{"formula": "BaCaPdO4", "sg": "#10", "xc": "LDA", "electron band mass [m₀]": 1.49}